PBE+D3(BJ) gives SnNbS$_2$Se$_2$ (space group P3m1) a volume per atom of 21.2 A^3/atom.

PBE gives Pb$_2$ScTaO$_6$ (space group Amm2) a volume per atom of 14.2 A^3/atom.